Computed values

indium nitride, W atom occupying an In lattice site (W_In), charge +3 by GGA-PBEsol (remark: from a small supercell, whose images affect the defect strongly) -> distance from W to N (the nearest N) 1.89 Å, distance from W to N (the 2nd to 4th nearest N) 1.90 Å